formula  symmetry  theory  result
AgPt7  Fm-3m, No. 225  DFT-PBEsol  bulk modulus 266 GPa
B2CoNi3  Fmm2, No. 42  PET-OMat-S (machine-learned potential)  bulk modulus 257 GPa
Cu5IrTi3W  Amm2, No. 38  DFT (r2SCAN)  density of states within about 0.2 eV of the Fermi level 0.643 states/eV per atom
HfNb3Ru5Ti  Pm, No. 6  DFT-PBEsol  density of states within about 0.2 eV of the Fermi level 0.687 states/eV per atom